At the PBEsol level, cubic MnFeTi₄O₈ in F4̄3m shows a V/N of 10.7 Å³/atom.
According to vdW-DF-cx, tetragonal Pb₃CGe₂ in I4̄m2 has a density of states within about 0.2 eV of the Fermi energy of 0.321 states/eV per atom.